Calculated properties

We ran HSE on AlTaO$_4$ (C2/m) and found that its computed lowest direct band-gap energy E$_{dir}$ is 6.067 eV.

When thoreaulite (SnTa$_2$O$_6$) is calculated with GGA-PBEsol, the min. optical phonon freq. at Γ (imag. as negative) is 60.99 cm-1.

When Nb$_3$Rh (Fm$\bar{3}$m) is calculated with HISS (remark: without LO-TO splitting), the highest Γ-point phonon frequency is 245 cm-1.

When MgZnCd$_2$S$_2$Se$_2$ (Pm) is calculated with HSE, the directionally averaged hole effective mass (harmonic mean) is 0.418 m_0, the Hill shear modulus is 20.36 GPa, the E$_{VRH}$ is 54.54 GPa, the highest Γ-point phonon frequency of the simulation cell is 339.8 cm-1, the mixing energy relative to MgCd$_3$S$_2$Se$_2$ and MgZn$_3$S$_2$Se$_2$ in the Pm structure is 13.06 meV atom⁻¹ and the VRH Poisson's ratio is 0.339.